Q: What does LC-ωPBE give for Zn8S2TeSe5 (Pm, No. 6) (remark: doubtful: it includes the strain energy of another functional's geometry)?
A: The mixing enthalpy with respect to R3m Zn4STe3 and R3m Zn4SSe3 is 9.056 meV atom⁻¹.

Q: What does HSE06 give for Zn4STe2Se (Pm, No. 6) (remark: doubtful: it includes the strain energy of another functional's geometry)?
A: The mixing enthalpy with respect to R3m Zn4STe3 and R3m Zn4SSe3 is 9.979 meV atom⁻¹.